DFT results

We ran TASK on r2SCAN+rVV10 geometries on a shorted metal-ferroelectric-metal structure of Pca2_1 Hf0.5Zr0.5O2(001) with Mo(110) as top and bottom electrodes (8 cation planes thick, ordered alloy, bcc Mo strained to fit the film, abrupt single-domain model, polarization counted from cubic fluorite, with 1/2 O added for each outermost cation at its top interface) (remark: not checked against measurements; such voltages were far off in lab checks, mostly with the wrong sign) and found that its built-in voltage (ΦBn,top − ΦBn,bottom)/q at D = 0 is -0.03 V.